DFT results

## CuCdAlTe₃ in #8
r2SCAN+rVV10 results
bulk elastic modulus: 52 GPa

## Bi₂W₂O₉ in #60
r2SCAN+rVV10 results
bulk elastic modulus: 78 GPa

## Mg3Rh2Cd3 in P-62m
DFT-r2SCAN results
bulk elastic modulus: 81 GPa

## Ca2LaGeN in P4/mmm
r2SCAN+rVV10 results
bulk elastic modulus: 71 GPa

## Zr3PbC in Pm-3m
DFT-r2SCAN results
bulk elastic modulus: 135 GPa

## LiPdSn₂ in #225
r2SCAN+rVV10 results
bulk elastic modulus: 82 GPa

## FeVMoO7 in P-1
r2SCAN+U results
bulk elastic modulus: 77 GPa

## TaCd₇Sn₈Sb₈As₈ in #1
r2SCAN+rVV10 results
bulk elastic modulus: 50 GPa